DFT results

At the LAK on r2SCAN geometries level, an O atom (bonded to 2 In and 1 Zn; 2.97 Å from the defect) at an O vacancy (charge +2; the missing O was bonded to 2 In and 2 Zn; nearest metals In at 2.2 Å, In at 2.4 Å, Zn at 2.7 Å, Zn at 2.9 Å and Zn at 3.1 Å) in amorphous InGaZnO4 generated with a cooling rate of 270 K/ps (remark: such values missed their lab check; a learned potential made the glass) shows a C_Q(¹⁷O) of 3.93 MHz.